When a Zn atom (bonded to 4 O; 2.19 Å from the defect) at interstitial H (charge -1; as a hydroxyl; nearest metals Zn at 2.2 Å, In at 2.6 Å, Ga at 2.6 Å, In at 2.7 Å and In at 2.8 Å) in amorphous InGaZnO4 (cooled at 3 K/ps) is calculated with DFT (r2SCAN) (remark: such values missed their lab check; a learned potential made the glass; metals trap two of the electrons, and in HSE06 such forms are almost never as stable as charge +1; includes a lasting rearrangement of the glass), the ⁶⁷Zn quadrupolar coupling constant C_Q is 19.8 MHz and the electric-field-gradient (EFG) asymmetry η is 0.33.